Calculated properties

formula, symmetry, case, theory, remark, result, measured
Na3AgH4O4, Cm, -, GGA-PBE, doubtful, hole mass (harmonic mean over directions) 2.664 m_e, -
SnGeO2, Cm, -, DFT-LDA, -, hole mass (harmonic mean over directions) 1.079 m_e, -
SrPbF4, P4/nmm, -, DFT-LDA, -, hole mass (harmonic mean over directions) 2.652 m_e, -
SiO2, Pna21, +3% uniaxial strain along [001], GGA-PBE, -, "hole mass (harmonic mean over directions) 2.232 m_e; energy relative to the unstrained cell 2.476 meV/atom; uniaxial stress, positive in tension 1.986 GPa", -
rhombohedral Al4C3, -, +3.6% biaxial strain in the (11-20) plane, r2SCAN meta-GGA, doubtful, hole mass (harmonic mean over directions) 0.638 m_e, -
Sr2CP2Cl2, C2/m, -3% biaxial strain in the (001) plane, PW91, -, "hole mass (harmonic mean over directions) 0.920 m_e; energy relative to the unstrained cell 5.489 meV/atom; mean in-plane stress, positive in tension -0.999 GPa", -
Li2Si2O5, I41/a, -, GGA-PBEsol, doubtful, hole mass (harmonic mean over directions) 1.783 m_e, -
CdTe, -, on the lattice of HgTe, AM05, -, hole mass (harmonic mean over directions) 0.142 m_e, "unstrained CdTe (zincblende, F-43m): hole mass = 0.66 m_e (77 K)"
MgZn3O4, P3m1, "+1.6% biaxial strain in the (0001) plane, other dimensions held", r2SCAN meta-GGA, -, "hole mass (harmonic mean over directions) 0.748 m_e; energy relative to the unstrained cell 6.071 meV/atom; mean in-plane stress, positive in tension 5.031 GPa", -
In3BN4, P3m1, -, LAK, -, hole mass (harmonic mean over directions) 0.205 m_e, -
ZnSnO3, R32, on the lattice of CdSnO3, GGA-PBE, doubtful, hole mass (harmonic mean over directions) 2.611 m_e, -
GeSi2N4, Pm, at 1.5 GPa, DFT-LDA, -, hole mass (harmonic mean over directions) 1.090 m_e, -
BaPbW2O8, I-4, -, GGA-PBEsol, doubtful, hole mass (harmonic mean over directions) 2.801 m_e, -
Hf3ZrS6Se2, Cm, -, PBE+D3(BJ), -, hole mass (harmonic mean over directions) 0.265 m_e, -
Mg2TiGeO6, R3, -1% biaxial strain in the (0001) plane, DFT-LDA, doubtful: the differences between the cells may be largely numerical noise or rounding, hole mass (harmonic mean over directions) 1.408 m_e, -
paraelectric LiTaO3, -, -, r2SCAN meta-GGA, -, hole mass (harmonic mean over directions) 1.706 m_e, -